Calculated properties

| Formula | Space group | System | Theory | Result |
|---|---|---|---|---|
| AuCu₄Pd | F4̄3m | recoil-free γ-ray resonance absorption by gold-197 | r2SCAN meta-GGA | quadrupolar splitting for Au 0.00 mm/s |
| Ge₂In₃IrSr₃ | P6̄2m | - | r2SCAN meta-GGA | theoretical bandgap energy 0.00 eV |